First-principles data

CHKN2 [P212121] by r2SCAN+rVV10 -> highest phonon frequency ω_max 3310 cm⁻¹, centroid of the phonon DOS 722 cm⁻¹, Debye characteristic temperature from the first moment of the phonon spectrum 1385 K, largest phonon DOS gap 1066 cm⁻¹, phonon zero-point energy E_ZP 134.3 meV atom⁻¹, constant-volume specific heat capacity at 298 K 0.968 J/g·K
olivine Er2ZnS4 by r²SCAN -> highest phonon frequency ω_max 373 cm⁻¹, centroid of the phonon DOS 188 cm⁻¹, Debye characteristic temperature from the first moment of the phonon spectrum 361 K, largest phonon DOS gap 14 cm⁻¹, phonon zero-point energy E_ZP 35.0 meV atom⁻¹, constant-volume specific heat capacity at 298 K 0.304 J/g·K